PBEsol predicts that Ta3Ti3In2 (I4mm) has a bulk modulus B_0 of 137 GPa.
HSE06 predicts that Na substituting for Ti in B2 TiRu (Pm-3m) (6.25% Na) has a DOS within ~0.4 eV of E_F of 0.207 states/eV per atom.